compound  space group  system  functional  remark  result
Ni6Ga4AlIn  I4/mmm, no. 139  -  vdW-DF2  -  average DOS within approximately ±0.4 eV of the Fermi level 0.423 states/eV per atom
Ag2B  Immm, no. 71  -  r2SCAN-L  -  average DOS within approximately ±0.4 eV of the Fermi level 0.435 states/eV per atom
V4NiZn  P4/mmm, no. 123  -  DFT-LDA  -  average DOS within approximately ±0.4 eV of the Fermi level 0.955 states/eV per atom
hexagonal NbB2  -  -  DFT (r2SCAN)  -  average DOS within approximately ±0.4 eV of the Fermi level 0.332 states/eV per atom; direction-averaged Drude plasma frequency 8.671 eV; intraband plasma energy for polarisation parallel to the basal plane 8.556 eV; unscreened plasma frequency along c 8.898 eV; direction-averaged ρλ 6.008 10⁻¹⁶ Ω m²; basal-plane ρλ 6.071 10⁻¹⁶ Ω m²
Nb2Ru  C2/m, no. 12  -  DFT-LDA  -  average DOS within approximately ±0.4 eV of the Fermi level 0.890 states/eV per atom
Sn5GeSiC3  Cm, no. 8  -  DFT (PBEsol)  -  average DOS within approximately ±0.4 eV of the Fermi level 0.126 states/eV per atom; highest zone-center phonon frequency of the computed cell 581.4 cm^-1; excess enthalpy over a mechanical mixture of Imm2 Sn5GeSi4 and Imm2 Sn5GeC4 76.96 meV per atom
TiTeSe2S2  P-1, no. 2  +1.2% (100) biaxial strain  DFT-LDA  -  average DOS within approximately ±0.4 eV of the Fermi level 0.323 states/eV per atom; strain energy Es 1.818 meV per atom; mean biaxial stress (tension positive) 1.088 GPa
CaNi3Al2  P6/mmm, no. 191  -  DFT (PBEsol)  -  average DOS within approximately ±0.4 eV of the Fermi level 0.465 states/eV per atom
ordered Ba0.5Sr0.5MgSi  P4mm, no. 99  -  optB88-vdW  -  average DOS within approximately ±0.4 eV of the Fermi level 0.150 states/eV per atom
CoNiP  P4/nmm  -  WC  doubtful: the average over energy may be far from the value at the Fermi level itself, and can even change the other way  average DOS within approximately ±0.4 eV of the Fermi level 0.363 states/eV per atom
Sb2GaP3  R3, no. 146  -  DFT (PBEsol)  -  average DOS within approximately ±0.4 eV of the Fermi level 0.365 states/eV per atom
PbSi3  C2/m, no. 12  -  DFT (r2SCAN)  -  average DOS within approximately ±0.4 eV of the Fermi level 0.108 states/eV per atom
TaNbV3Al  R3m, no. 160  -  DFT (r2SCAN)  -  average DOS within approximately ±0.4 eV of the Fermi level 1.039 states/eV per atom; highest zone-center phonon frequency of the computed cell 460.2 cm^-1; excess enthalpy over a mechanical mixture of R-3m Nb2V3Al and R-3m Ta2V3Al 0.853 meV per atom
Ti2As2TeSe  Imm2  -  hybrid DFT (HSE06)  -  average DOS within approximately ±0.4 eV of the Fermi level 0.116 states/eV per atom; excess enthalpy over a mechanical mixture of Immm TiAsTe and Immm TiAsSe 21.17 meV per atom
ordered Sr0.5Ca0.5Mn2P2  Cmmm, no. 65  -  DFT (r2SCAN)  doubtful: it relaxed to a cell whose proportions differ from the given one's by over 8%  average DOS within approximately ±0.4 eV of the Fermi level 0.504 states/eV per atom; spin polarization near the Fermi level -21.77 %; highest zone-center phonon frequency of the computed cell 383.7 cm^-1; maximum spin magnetic moment on a single atom 2.115 μ_B
Mg2CdPd3Zn2  Immm, no. 71  -  HISS  -  average DOS within approximately ±0.4 eV of the Fermi level 0.212 states/eV per atom; excess enthalpy over a mechanical mixture of Immm Mg3Pd3Zn2 and Immm Cd3Pd3Zn2 -16.84 meV per atom
IrPtAg2Cu6  Pm, no. 6  -  hybrid DFT (HSE06)  -  average DOS within approximately ±0.4 eV of the Fermi level 0.317 states/eV per atom
Hg5Sn3Se8  R-3m  -  EV93  -  average DOS within approximately ±0.4 eV of the Fermi level 0.297 states/eV per atom
SnGe2SeTeS  Cm, no. 8  -  DFT (PBEsol)  -  average DOS within approximately ±0.4 eV of the Fermi level 0.089 states/eV per atom; highest zone-center phonon frequency of the computed cell 260.9 cm^-1
Ta3AlB8  P6/mmm  -  DFT (r2SCAN)  -  average DOS within approximately ±0.4 eV of the Fermi level 0.226 states/eV per atom
LaCoNiGa5  Imm2, no. 44  -  r2SCAN+rVV10  -  average DOS within approximately ±0.4 eV of the Fermi level 0.393 states/eV per atom; excess enthalpy over a mechanical mixture of Immm LaCo2Ga5 and Immm LaNi2Ga5 -4.578 meV per atom
AuSn2Sb  C2/m, no. 12  -  WC  -  average DOS within approximately ±0.4 eV of the Fermi level 0.453 states/eV per atom
LaY3Fe4C4  I4mm, no. 107  -  DFT-LDA  -  average DOS within approximately ±0.4 eV of the Fermi level 0.826 states/eV per atom
Sc6Bi2SbS3  C2/m, no. 12  -  HISS  -  average DOS within approximately ±0.4 eV of the Fermi level 0.356 states/eV per atom